optB88-vdW gives AlGe (space group Cm, no. 8) (remark: doubtful: it includes the strain energy of another functional's geometry) a formation energy from the elements of 0.01 eV per atom.
SevenNet-l3i5 (machine-learned potential) predicts that Ta3Nb2Rh (space group P4/mmm, no. 123) has a Voigt–Reuss–Hill shear modulus of 38.27 GPa, an E_Hill of 108.2 GPa, an elastic constant C11 of 267.4 GPa, an elastic constant C12 of 192.6 GPa, an elastic constant C13 of 183.3 GPa and an elastic constant C33 of 241.6 GPa.